SnSi$_{3}$Ge$_{4}$ in #6 was studied in MS-B86bl (remark: doubtful: it includes the strain energy of another functional's geometry), where its energy relative to the composition-weighted average of SnGe and SiGe in their Pmna forms equals 42.37 meV/atom.